Simulation summary

crystal & case & functional & remark & harmonic wavenumber [cm-1] \\
\hline
hydroxylated α-cristobalite SiO₂(101) (single silanols, 4.9 OH/nm²) & band of the symmetric B-O stretch of OH bonded to B (mixed with the Si-O stretch of O bonded to B and Si; motion of the slab's own bonds; one mode per cell) at the reacting site before the step B-O-H* + Hf(NMe2)4 → B-O-Hf(NMe2)3* + HNMe2 (earlier: BCl3 binds at O-H and loses Cl as HCl, then H2O replaces the grafted group's Cl with OH, releasing HCl (twice)), slab model with a cell area of 1.6 nm² & DFT-PBEsol & such values missed their lab check in r2SCAN+rVV10; less sure, as it couples to atoms that were held & 733 \\